compound, space group, system, functional, remark, result
(101)-oriented CeCr2Si2C surface, P4/mmm, a half-occupied layer of CrC termination above Si, r2SCAN, -, on-site magnetic moment μ of the outermost Cr atoms 2.31 Bohr magnetons; on-site magnetic moment μ of the outermost Ce atoms 0.75 Bohr magnetons
(10-1)-oriented Nd2CoMnO6 surface, P21/c, O termination above O and O, r²SCAN+U, 4f moments left out, on-site magnetic moment μ of the outermost Co atoms 2.47 Bohr magnetons; on-site magnetic moment μ of the outermost Mn atoms 2.69 Bohr magnetons
(0001)-oriented Y3Mg2TiS8 surface, R-3m, a half-occupied layer of Ti termination above Mg, r2SCAN, -, on-site magnetic moment μ of the outermost Ti atoms 0.90 Bohr magnetons
(101)-oriented Ba2Mn2OSe2F2 surface, I4/mmm, a half-occupied layer of MnO termination above Ba, r2SCAN, -, on-site magnetic moment μ of the outermost Mn atoms 3.97 Bohr magnetons
(110)-oriented LiBa2Fe2N3 surface, C2/c, N termination above Fe, r2SCAN, -, on-site magnetic moment μ of the outermost Fe atoms 2.57 Bohr magnetons
(114)-oriented MnPt4Zn3 surface, I4/mmm, MnPt4Zn3 termination above MnPt4Zn3, r2SCAN, -, on-site magnetic moment μ of the outermost Mn atoms 4.22 Bohr magnetons
CaCuP2O7, P21/c, "(001) surface, ending in O over Ca", r2SCAN, -, on-site magnetic moment μ of the outermost Cu atoms 0.70 Bohr magnetons
(001)-oriented CePtAl2 surface, Cmcm, Al termination above CePt, r2SCAN, -, on-site magnetic moment μ of the outermost Ce atoms 1.07 Bohr magnetons
BaMnFeF7, P21/c, "(011) surface, ending in F over F, half a plane of F and BaFeF", r²SCAN+U, -, on-site magnetic moment μ of the outermost Fe atoms 3.99 Bohr magnetons; on-site magnetic moment μ of the outermost Mn atoms 4.10 Bohr magnetons
(021)-oriented MgNbF6 surface, C2/m, "a half-occupied layer of F termination above a half-occupied layer of Mg, F, a half-occupied layer of F and Nb", r2SCAN, -, on-site magnetic moment μ of the outermost Nb atoms 0.42 Bohr magnetons
Pd3Pt2Ag, P4/mmm, "(101) surface, ending in Pd (out of PdPt) over Pt (out of PdPt) and PdAg", r2SCAN, -, on-site magnetic moment μ of the outermost Pd atoms 0.09 Bohr magnetons
Gd2NiO4, I4/mmm, "(110) surface, ending in half a plane of O over Gd2NiO2", r²SCAN+U, -, on-site magnetic moment μ of the outermost Gd atoms 6.82 Bohr magnetons; on-site magnetic moment μ of the outermost Ni atoms 1.57 Bohr magnetons